Q: What does PBEsol give for the (001) surface plane of TaGeSi (C2) (20.0 Å film)?
A: The nearest-neighbor distance averaged over all atoms is 2.577 Å, the film thickness (nucleus to nucleus) is 18.62 Å and the shortest interatomic distance d_min is 2.524 Å.

Q: What does HSE03 give for yttrium(III) chloride (C2/m)?
A: The calculated band gap is 5.71 eV.

Task: estimate the CHGNet 0.3.0 (machine-learned potential) result for the (010) surface plane of Li2PdO2 (Immm) (5.7 Å film).
Answer: surface formation energy 0.42 J m⁻²

Q: What does PBE give for a neutral Sn_{Ag} center (site 1 of 3) in Ag3Cu3Sn2 (Pm) (32-atom cell, from the pure elements) (remark: doubtful: it includes the strain energy of another functional's geometry)?
A: The defect formation enthalpy ΔHf is 1.24 eV.